1. interstitial Ir atom in amorphous hydrogenated silicon nitride, a-SiN:H, containing 20 at.% H, q = 0, mean over supercells: r²SCAN (remark: the glass is a bond-switching model) Bader charge of Ir at the transition state of migration -0.30 e, saddle-point net spin moment for migration 1 Bohr magnetons, shortest interatomic distance to Ir at the migration transition state 1.93 Å, deformation energy of the glass at the diffusion transition state 2.94 eV